ordered W$_{0.5}$Mo$_{0.5}$SSe, 2D sheet, +0.8% uniaxial strain along the shortest lattice vector by PBE -> IP 5.49 eV
Al2InGaTeSe3, sheet, -2% biaxial strain in its plane by PBE (remark: doubtful) -> IP 5.56 eV
Ge2NCl, sheet by LDA -> IP 4.98 eV
Sb$_2$S$_3$, 2D sheet, -1.6% uniaxial strain along the shortest lattice vector by PBE+D4 -> IP 5.67 eV
Bi$_2$Te$_2$Se, 2D sheet, biaxially strained in plane by +3% by WC (remark: doubtful) -> IP 6.30 eV
SnSe2, sheet, +2% biaxial strain in its plane by HSE06@PBE -> IP 6.67 eV
Sn$_3$ZnO$_4$, 2D sheet, biaxially strained in plane by +1.5% by HSE06@PBE (remark: doubtful) -> IP 5.93 eV
HfSn$_2$S$_5$Se, 2D sheet, biaxially strained in plane by +2.4% by PBEsol -> IP 6.28 eV
GaSe, 2D sheet, lattice fixed to that of GaTe by PBEsol -> IP 5.63 eV
Ga4Te2SeS, sheet by PBE (remark: doubtful) -> IP 5.54 eV
ordered WS$_{1.5}$Se$_{0.5}$, 2D sheet, -1.5% uniaxial strain along the shortest lattice vector by PBE (remark: doubtful) -> IP 5.26 eV
ZrSe$_2$, 2D sheet by HSE06@PBE -> IP 6.05 eV
ordered Mo$_{0.5}$W$_{0.5}$Te$_2$, 2D sheet, biaxially strained in plane by -1.5% by LDA -> IP 5.01 eV
ordered ZrS$_{1.5}$Se$_{0.5}$, 2D sheet by HSE06@PBE -> IP 6.50 eV
BiSbTe3, sheet by WC -> IP 5.26 eV
TiS$_2$, 2D sheet by PBE -> IP 5.77 eV
ordered GaTe$_{0.5}$Se$_{0.5}$, 2D sheet by PBEsol (remark: doubtful) -> IP 5.61 eV
CdMgCl4, sheet by LDA -> IP 8.28 eV
BAs, 2D sheet by PBEsol -> IP 4.96 eV
BiInBr$_6$, 2D sheet by HSE06 -> IP 7.73 eV
ordered Sn$_{0.5}$Ge$_{0.5}$S$_{0.5}$Se$_{0.5}$, 2D sheet, biaxially strained in plane by +4% by PBEsol (remark: doubtful) -> IP 5.21 eV
ordered AlTe$_{0.5}$Se$_{0.5}$, 2D sheet by HSE06 (remark: doubtful) -> IP 6.04 eV
BiSbSe$_2$Te, 2D sheet, biaxially strained in plane by +2.25% by HSE06@PBE -> IP 5.96 eV
BiSbS3, sheet, +0.8% biaxial strain in its plane by PBEsol (remark: doubtful) -> IP 6.08 eV
MoW3Se8, sheet by PBEsol -> IP 5.19 eV
Sb2Se2Te, sheet by revPBE (remark: doubtful) -> IP 4.76 eV
HfPtS$_4$, 2D sheet by r²SCAN -> IP 6.40 eV
ZrS$_2$, 2D sheet, +0.75% uniaxial strain along the shortest lattice vector by HSE06 -> IP 6.96 eV
SbNbC$_2$, 2D sheet, uniaxial strain of -2.4% in the sheet plane, transverse to the shortest primitive vector by PBE (remark: doubtful) -> IP 5.86 eV
ZnCdCl4, sheet by HSE06 -> IP 8.75 eV
MoSTe, sheet by HSE06 (remark: doubtful) -> IP 4.77 eV
PtS$_2$, 2D sheet by PBE -> IP 6.34 eV